First-principles data

At the vdW-DF-C09 level, the P_S defect (site 6 of 8) in Mo2WNbS8 (space group P1, triclinic) (1 in 16) shows a density of states within about 0.4 eV of the Fermi level of 0.297 states/eV per atom.
At the revTPSS level, Ga substituting for Si in NaAlSi (space group P4/nmm) (1 in 8) shows a density of states within about 0.4 eV of the Fermi level of 0.183 states/eV per atom.
According to optB88-vdW, the P_S defect (site 4 of 4) in NbMo3S8 (space group P-6m2, hexagonal) (4.17% P) (remark: doubtful) has a density of states within about 0.4 eV of the Fermi level of 0.269 states/eV per atom.
At the PBEsol level, the As_Ge defect in Si4C3Ge (space group Amm2, orthorhombic) (1 in 4) shows a density of states within about 0.4 eV of the Fermi level of 0.107 states/eV per atom.